Computed values

| Crystal | Symmetry | Case | Theory | Remark | Result | experiment |
|---|---|---|---|---|---|---|
| BaSrZr2O6 | Cmmm, no. 65 | - | LDA | doubtful: it includes the strain energy of another functional's geometry | relative energy E_rel (reference: Amm2 structure) -5.41 meV per atom | - |
| ScAsSe2Te | R3m, no. 160 | constrained to the ScSbSe2Te lattice | r2SCAN+rVV10 | - | theoretical minimum direct band gap 0.444 eV | - |
| CuInSe2 | R3m | -2% uniaxial strain along [11-20] | PBEsol | - | cell parameter a 4.087 angstrom; unit cell dimension c 20.06 angstrom; ρ 5.863 g/cm^3; average nearest-neighbor distance 2.443 angstrom; shortest Cu–X distance (X in the first shell) 2.375 angstrom; longest Cu–X distance (X = first-shell neighbor) 2.483 angstrom | unstrained CuInSe2 (chalcopyrite, I-42d): density = 5.77 g/cm³ |
| HfZrCrN3 | P3m1 | +0.75% uniaxial strain along [1-100] | PET-OMat-S (machine-learned potential) | - | energy relative to the unstrained structure 0.675 meV per atom; longitudinal stress in uniaxial tension (+) or compression (−) 2.632 GPa | - |